| compound | theory | result | experimental value |
|---|---|---|---|
| NaHF₂(011̄2) (R3̄m) on Sc₂O₃(110) (Ia3̄) | r2SCAN+rVV10 with HSE06 band edges | valence band lineup (NaHF₂ measured from Sc₂O₃) -3.86 eV; conduction band lineup (NaHF₂ measured from Sc₂O₃) -0.130 eV | - |
| MgCl₂(0001) (P3̄m1) on CuAlS₂(101) (I4̄2d) | r2SCAN+rVV10 with HSE06 band edges | valence band lineup (MgCl₂ measured from CuAlS₂) -2.77 eV; conduction band lineup (MgCl₂ measured from CuAlS₂) 1.10 eV | - |
| RbI(100) (Fm3̄m) on KI(100) (Fm3̄m) | r2SCAN+rVV10 with HSE06 band edges | valence band lineup (RbI measured from KI) -0.186 eV; conduction band lineup (RbI measured from KI) -0.291 eV | - |
| Fm-3m Li2S(110) on Fm-3m BaO(100) | r2SCAN+rVV10 with HSE06 band edges | valence band lineup (Li₂S measured from BaO) 0.207 eV; conduction band lineup (Li₂S measured from BaO) 1.30 eV | - |
| ZnSe(100) (F4̄3m) on MgIn₂S₄(100) (Fd3̄m) | r2SCAN+rVV10 with HSE06 band edges | valence band lineup (ZnSe measured from MgIn₂S₄) 0.733 eV; conduction band lineup (ZnSe measured from MgIn₂S₄) 0.348 eV | - |
| CaS(100) (Fm3̄m) on CsPbCl₃(100) (Pm3̄m) | r2SCAN+rVV10 with HSE06 band edges | valence band lineup (CaS measured from CsPbCl₃) -0.730 eV; conduction band lineup (CaS measured from CsPbCl₃) 1.11 eV | - |
| P-3m1 MgCl2(0001) on Pna21 ZnGeN2(100) | r2SCAN+rVV10 with HSE06 band edges | valence band lineup (MgCl₂ measured from ZnGeN₂) -2.39 eV; conduction band lineup (MgCl₂ measured from ZnGeN₂) 1.35 eV | - |
| MgO(100) (Fm3̄m) on InAs(100) (F4̄3m), lattice match 3 | r2SCAN+rVV10 with HSE06 band edges | valence band lineup (MgO measured from InAs) -2.98 eV; conduction band lineup (MgO measured from InAs) 3.43 eV | - |
| ZnSe(110) (F4̄3m) on PbTe(110) (Fm3̄m) | r2SCAN+rVV10 with HSE06 band edges | valence band lineup (ZnSe measured from PbTe) -0.907 eV; conduction band lineup (ZnSe measured from PbTe) 1.05 eV | - |
| BaCl₂(100) (Pnma) on Si(111) (Fd3̄m) | r2SCAN+rVV10 with HSE06 band edges | valence band lineup (BaCl₂ measured from Si) -4.00 eV; conduction band lineup (BaCl₂ measured from Si) 1.14 eV | - |
| Li₃PO₄(101) (Pnma) on LiRhO₂(101̄4) (R3̄m) | r2SCAN+rVV10 with HSE06 band edges | valence band lineup (Li₃PO₄ measured from LiRhO₂) -2.78 eV; conduction band lineup (Li₃PO₄ measured from LiRhO₂) 1.80 eV | - |
| SnF₃(100) (Fm3̄m) on SrTiO₃(100) (Pm3̄m) | r2SCAN+rVV10 with HSE06 band edges | valence band lineup (SnF₃ measured from SrTiO₃) 0.884 eV; conduction band lineup (SnF₃ measured from SrTiO₃) 1.52 eV | - |
| NaCl(110) (Fm3̄m) on ScAlN₂(110) (Pmc2₁) [wurtzite (10-10)] | r2SCAN+rVV10 with HSE06 band edges | valence band lineup (NaCl measured from ScAlN₂) -3.50 eV; conduction band lineup (NaCl measured from ScAlN₂) -1.02 eV | - |
| GaAs(110) (F4̄3m) on GeO₂(110) (P4₂/mnm) | r2SCAN+rVV10 with HSE06 band edges | valence band lineup (GaAs measured from GeO₂) 2.60 eV; conduction band lineup (GaAs measured from GeO₂) 0.156 eV | - |
| BiOCl(001) (P4/nmm) on Sr₂Ta₂O₇(010) (Cmcm) | r2SCAN+rVV10 with HSE06 band edges | valence band lineup (BiOCl measured from Sr₂Ta₂O₇) -0.530 eV; conduction band lineup (BiOCl measured from Sr₂Ta₂O₇) -1.52 eV | - |
| Fm-3m LiBr(100) on R-3m NaYS2(10-14) | r2SCAN+rVV10 with HSE06 band edges | valence band lineup (LiBr measured from NaYS₂) -0.981 eV; conduction band lineup (LiBr measured from NaYS₂) 1.97 eV | - |
| Bi₂SiO₅(100) (Cmc2₁) on GaN(112̄0) (P6₃mc) | r2SCAN+rVV10 with HSE06 band edges | valence band lineup (Bi₂SiO₅ measured from GaN) -0.831 eV; conduction band lineup (Bi₂SiO₅ measured from GaN) -0.293 eV | - |
| NaF(100) (Fm3̄m) on K₂PtCl₄(001) (P4/mmm) | r2SCAN+rVV10 with HSE06 band edges | valence band lineup (NaF measured from K₂PtCl₄) -2.92 eV; conduction band lineup (NaF measured from K₂PtCl₄) 2.84 eV | - |
| F-43m CdS(110) on I-42d CuInSe2(110) | r2SCAN+rVV10 with HSE06 band edges | valence band lineup (CdS measured from CuInSe₂) -1.12 eV; conduction band lineup (CdS measured from CuInSe₂) 0.245 eV | the interface of CdS with CuInSe2: valence band offset 0.8 eV (in size, single crystal, (011) face, 298 K, unreacted interface, CdS deposited at room temperature on cleaved face, photoemission); the interface of CdS with CuInSe2 (chalcopyrite): conduction band offset 0.7 eV (in size, single crystal, (011) face, 298 K, CdS deposited at room temperature, non-reactive interface, photoelectron spectroscopy) |
| NaBr(110) (Fm3̄m) on Na₂HgO₂(110) (I4/mmm), lattice match 2 | r2SCAN+rVV10 with HSE06 band edges | valence band lineup (NaBr measured from Na₂HgO₂) -0.770 eV; conduction band lineup (NaBr measured from Na₂HgO₂) 1.78 eV | - |
| MoS₂(0001) (P6₃/mmc) on BiGaO₃(010) (Pcca) | r2SCAN+rVV10 with HSE06 band edges | valence band lineup (MoS₂ measured from BiGaO₃) -0.243 eV; conduction band lineup (MoS₂ measured from BiGaO₃) -1.74 eV | - |
| P213 RuSi(110) on P213 OsSi(110), fit 2 | r2SCAN+rVV10 with HSE06 band edges | valence band lineup (RuSi measured from OsSi) -0.221 eV; conduction band lineup (RuSi measured from OsSi) -0.319 eV | - |
| P42/mnm SnO2(110) on Fd-3m Si(110) | r2SCAN+rVV10 with HSE06 band edges | valence band lineup (SnO₂ measured from Si) -2.92 eV; conduction band lineup (SnO₂ measured from Si) -1.18 eV | - |
| Fm-3m NaF(100) on P42/mbc PdSe(001) | r2SCAN+rVV10 with HSE06 band edges | valence band lineup (NaF measured from PdSe) -3.53 eV; conduction band lineup (NaF measured from PdSe) 4.40 eV | - |